formula & symmetry & case & functional & remark & result \\
\hline
Zn$_4$Zr$_5$Sc (110) & P4/mmm, No. 123 & t$_{film}$ = 6.9 Å & r²SCAN & - & density of states within about 0.2 eV of the Fermi level 1.047 states/eV per atom \\
AlVTi$_4$ & Amm2, No. 38 & - & GGA-PBEsol & doubtful: the cell and its end members may not have kept one structure & energy of mixing from V5Al and Ti5Al in the Cmmm structure 41.19 meV/atom \\
SrPd4Si4 & I4/m & - & HISS & - & density of states within about 0.2 eV of the Fermi level 0.095 states/eV per atom \\
Ga$_6$PdPtBa$_2$ & R$\bar{3}$m, No. 166 & neutral vacancy on the palladium sublattice, 40-atom cell, chemical potentials of the pure elements & r2SCAN+SOC & doubtful: it includes the strain energy of another functional's geometry & formation energy 1.81 eV \\
SnCu$_2$Sc$_2$ & Cmmm, No. 65 & - & HISS & - & computed band gap 0.00 eV \\
V$_2$Te & P4/nmm, No. 129 & - & LDA & - & density of states within about 0.4 eV of the Fermi level 0.849 states/eV per atom \\
ZrHf$_2$N$_2$O$_3$ & Amm2, No. 38 & - & MACE-MPA-0+D3(BJ) (machine-learned potential) & - & volume 14.1 Å³/atom \\
GaHg$_2$AgSeS$_3$ & Cm, No. 8 & - & PBE0-1/3 & doubtful: it includes the strain energy of another functional's geometry & energy of mixing from AgHg2GaSe4 and AgHg2GaS4 in the I-42m structure 3.407 meV/atom \\
GaCu$_4$P$_{10}$ & R3m, No. 160 & silver-for-copper substitution (6-fold site), substituted fraction x = 1/8 & GGA-PBEsol & - & density of states within about 0.4 eV of the Fermi level 0.314 states/eV per atom \\
ReMoTaSe$_6$ & - & bromine-for-selenium substitution (next to 1 Mo and 2 Re) in a sheet, substituted fraction x = 1/18 & LDA & - & net spin moment of the cell 0.977 μB; largest spin moment on one atom 0.321 μB \\
TlAg$_2$NaSe$_2$ (11$\bar{2}$0) & P$\bar{3}$m1, No. 164 & t$_{film}$ = 11.1 Å & MS1 & - & ionization energy 4.52 eV \\
Pb$_6$YSr & Fm$\bar{3}$m, No. 225 & - & GGA-PBEsol & doubtful & density of states within about 0.4 eV of the Fermi level 0.445 states/eV per atom \\
Al$_2$Ta$_4$ZrHfC$_8$ & P1, No. 1 & - & MACE-MPA-0 (machine-learned potential) & - & bulk modulus 285 GPa \\
ZnN$_2$H$_4$Te & P2$_1$, No. 4 & neutral vacancy on the hydrogen sublattice (site 3 of 4), 32-atom cell, chemical potentials of the pure elements & r2SCAN+rVV10 & - & formation energy 1.72 eV \\
Ga$_2$Au$_2$ScY (11$\bar{2}$0) & P$\bar{3}$m1, No. 164 & t$_{film}$ = 6.6 Å & SevenNet-0 (machine-learned potential) & - & surface energy 1.00 J/m2 \\
NbTa$_2$Sc$_3$C$_6$ (010) & C2/m, No. 12 & t$_{film}$ = 4.8 Å & r2SCAN+SOC & - & computed band gap 0.00 eV \\